Computed values

non-crystalline InGaZnO$_{4}$, O atom (bonded to 1 In, 1 Ga and 2 Zn; 3.28 Å from the defect) at an O vacancy (charge 0; the missing O was bonded to 2 Ga and 2 Zn; nearest metals Ga at 1.4 Å, Zn at 1.6 Å, Zn at 2.3 Å, Ga at 2.4 Å and Zn at 3.5 Å) by r2SCAN (remark: not checked against measurements; a learned potential made the glass; with the core hole its sign may differ) => initial-state chemical shift of the O 1s binding energy from its mean in the defect-free film 0.08 eV, O 1s binding energy shift in the initial-state approximation, relative to the same atom without the defect -0.05 eV